Computed values

When Cd5S3Se2 (space group I-4m2, No. 119) (uniaxial strain ε = +2% along [001]) is calculated with Stillinger-Weber (force field), the average volume per atom is 26 Å³ per atom.

When KGeTaO5 (space group C2/c, No. 15) is calculated with GGA-PBEsol, the theoretical lowest direct bandgap is 3.400 eV.

We ran MEAM (force field) on MoPd4 (space group R-3m, No. 166) ((0001)-plane biaxial strain: +1.5%, cell clamped out of plane) and found that its lowest zone-centre optic mode frequency (negative when imaginary) is 56.02 cm-1.

When AgC4N3 (space group Ima2) is calculated with HSE06+D3, the theoretical band gap Eg is 4.9 eV.